First-principles data

lithium niobite (#194)
functional: DFT (r2SCAN)
computed smallest direct gap: 1.84 eV

rhombohedral lead zirconate (#161)
functional: hybrid DFT (HSE06)
computed smallest direct gap: 4.07 eV
computed E_g (with SOC): 3.77 eV